DFT results

Ti2Hf2CN3 (No. 44); DFT (r2SCAN); V/N: 10.8 Å^3/atom
chalcopyrite CuGaTe2 (I-42d), -3% uniaxial strain along [110]; r2SCAN+SOC; strain energy: 6.106 meV/atom; uniaxial normal stress (compression negative): -2.412 GPa
LiIn2BiS2 (I-4m2); DFT (r2SCAN) (remark: metallic, and in good metals electrons carry most of the heat; the lattice part leaves out scattering by electrons, so may be too high); isotropic average of the lattice thermal conductivity tensor at 300 K: 3.744 W m⁻¹ K⁻¹; phonon thermal conductivity perpendicular to the c-axis at 300 K: 4.751 W m⁻¹ K⁻¹; lattice thermal conductivity parallel to c (300 K): 1.732 W m⁻¹ K⁻¹; directionally averaged lattice thermal conductivity at 300 K without isotope scattering: 3.751 W m⁻¹ K⁻¹
ordered KAuI1.5Cl0.5 (No. 8); DFT (PBEsol); mean shortest distance from Cl to any other atom: 2.282 Å; mean shortest distance from I to any other atom: 2.528 Å